Calculated properties

Q: What does EAM (force field) give for CoAg2Cu (P4/mmm)?
A: The elastic constant C44 is 65.21 GPa, the Poisson's ratio (Hill average) is 0.355, the longitudinal speed of sound in a polycrystal is 4.470 km/s, the transverse speed of sound in a polycrystal is 2.117 km/s and the elastic Debye temperature is 290.3 K.

Q: What does r2SCAN give for MgGeO3 (Pbca) (-2.25% biaxial strain in the (001) plane, other dimensions held)?
A: The mean electron mass is 0.40 m_e.